Within r2SCAN+rVV10, RbLiOsBr6 (P312) is found to have a conduction-band effective mass of 11.00 mₑ. Sc3MgCo8 (R3m) was studied in r²SCAN, where its net magnetization equals 0.83 Bohr magnetons per atom. Within r2SCAN+rVV10, K2TlSmI6 (R3) is found to have a conduction-band effective mass of 1.20 mₑ. La4SbAs2Se (P2/m) was studied in r2SCAN+rVV10, where its stiffness matrix element C46 equals 20.8 GPa. Within r²SCAN, LaRh2Ge2 (P4/nmm) is found to have a 5d-projected local density of states at the Fermi level per eV per lanthanum atom of 0.72, a 4f-projected local density of states at the Fermi level per eV per lanthanum atom of 0.086, a 4d-projected local density of states at the Fermi level per eV per rhodium atom of 0.49, a 4s-projected local density of states at the Fermi level per eV per germanium atom of 0.047 and a 4p-projected local density of states at the Fermi level per eV per germanium atom of 0.41. Within r2SCAN+rVV10, C12H12Cl4N2O4 (C2/c) is found to have a mean Bader effective charge Q_B of C of 0.61 e, a mean Bader effective charge Q_B of H of 0.07 e, a mean Bader effective charge Q_B of O of -1.20 e, a mean Bader effective charge Q_B of N of -1.27 e and a mean Bader effective charge Q_B of Cl of -0.20 e. Mn2WGe (I4/mmm) was studied in r²SCAN, where its maximum integrated spin magnetization within an atomic sphere equals 3.33 μ_B. Nb2Mn3Si (P63/mmc) was studied in r²SCAN, where its D(E_F) equals 0.83 per eV per atom.